Computed values

Q: What does ΔSCF with PBEsol give for {Lu₁₀Y₂}[Sc₈](Al₁₂)O₄₈ (dopant: Ce)?
A: The emission energy is 2.586 eV.